Formula & Space group & Functional & net magnetic moment μ [μ_B/atom] \\
\hline
orthorhombic BaSrNiO4 & Cmcm, orthorhombic & r²SCAN-L & 0.08 \\